DFT results

With DFT (PBEsol), we obtain for the (11-20) surface of WMo3N4 in P-6m2 (4.3 Å film) a DOS within ~0.2 eV of EF of 0.481 states/eV per atom.

With DFT (PBEsol), we obtain for ordered W0.2Mo0.8C in No. 38 a DOS within ~0.2 eV of EF of 0.204 states/eV per atom.

Calculations on a slab model of the (110) surface of HfSi2 (~11 Å thick) with DFT (PBE) yield a DOS within ~0.2 eV of EF of 0.383 states/eV per atom.

With vdW-DF2, we obtain for a (11-20) slab of AuInNiSn in No. 156 (8.4 Å slab) a DOS within ~0.2 eV of EF of 0.591 states/eV per atom.

With DFT (PBEsol), we obtain for a (11-20) slab of CoLaO3 in No. 167 (5.4 Å slab) (remark: doubtful) a DOS within ~0.2 eV of EF of 0.555 states/eV per atom.

With DFT (PBEsol), we obtain for a (010) slab of NbW in No. 67 (4.6 Å slab) a DOS within ~0.2 eV of EF of 1.201 states/eV per atom.

With r2SCAN+rVV10, we obtain for a nanosheet of MoNbS4 in No. 8 (number of layers: 2) a DOS within ~0.2 eV of EF of 0.446 states/eV per atom.

Calculations on a (0001) slab of hcp Co (7.9 Å slab) with DFT-LDA yield a DOS within ~0.2 eV of EF of 0.933 states/eV per atom, a spin polarization P close to the Fermi level of -63.97 % and a max. atomic spin moment ms of 1.650 Bohr magnetons.

Calculations on a (110) slab of Heusler AlNbRu2 (8.6 Å slab) with DFT (PBEsol) yield a DOS within ~0.2 eV of EF of 0.563 states/eV per atom.

Calculations on a (010) slab of CoNiSi2 in No. 26 (11.5 Å slab) with DFT (PBE) yield a DOS within ~0.2 eV of EF of 0.494 states/eV per atom.

Calculations on a (100) film of AgCuAl (about 8 Å thick, with Pt for the outermost Ag) with DFT-LDA (remark: doubtful) yield a DOS within ~0.2 eV of EF of 0.373 states/eV per atom.

Calculations on a (010) slab of P2Zr in No. 62 (7.0 Å slab) with DFT-LDA yield a DOS within ~0.2 eV of EF of 0.308 states/eV per atom.

Calculations on a sheet of CdI2-type FeBr2 in P-3m1 (2 layers) with DFT-LDA yield a DOS within ~0.2 eV of EF of 1.258 states/eV per atom, a spin polarization P close to the Fermi level of -100 % and a max. atomic spin moment ms of 3.330 Bohr magnetons.

With DFT-LDA, we obtain for the (100) surface of MnGaSn in P4/nmm (4.0 Å film) a DOS within ~0.2 eV of EF of 0.663 states/eV per atom, a spin polarization P close to the Fermi level of -25.14 % and a max. atomic spin moment ms of 2.645 Bohr magnetons.

With DFT (PBE), we obtain for a (100) slab of Ga2Zr3 in No. 127 (11.0 Å slab) a DOS within ~0.2 eV of EF of 1.325 states/eV per atom.

Calculations on a (100) slab of ordered LaNiGa1.5Al0.5 in No. 65 (6.4 Å slab) with DFT (PBE) yield a DOS within ~0.2 eV of EF of 0.914 states/eV per atom.

With DFT-LDA, we obtain for a slab model of the (110) surface of Mo (~9 Å thick) a DOS within ~0.2 eV of EF of 0.948 states/eV per atom.

Calculations on the (10-10) surface of NbMo2 in P-3m1 (10.5 Å film) with WC (remark: doubtful: the cells may differ in a second way, such as a distortion that only some of them made, so their differences needn't come from the stated change) yield a DOS within ~0.2 eV of EF of 1.035 states/eV per atom.

With DFT (PBE), we obtain for a (010) slab of SiV in No. 38 (9.0 Å slab) a DOS within ~0.2 eV of EF of 0.642 states/eV per atom.

With DFT (PBE), we obtain for a slab model of the (010) surface of O5Ta2 (thickness ≈ 13 Å, Se substituted for the outermost O) a DOS within ~0.2 eV of EF of 0.356 states/eV per atom.

With DFT (PBEsol), we obtain for a (0001) slab of CIn in No. 194 (5.0 Å slab) a DOS within ~0.2 eV of EF of 0.710 states/eV per atom.

With DFT (PBEsol), we obtain for the (100) surface of MoSiO4 in Cmmm (12.7 Å film) a DOS within ~0.2 eV of EF of 0.179 states/eV per atom.

With DFT (r2SCAN), we obtain for a (010) slab of GeO4Ru in No. 65 (12.7 Å slab) a DOS within ~0.2 eV of EF of 0.490 states/eV per atom.

With DFT (PBEsol), we obtain for HfVB2 in Pmn21 a DOS within ~0.2 eV of EF of 0.414 states/eV per atom.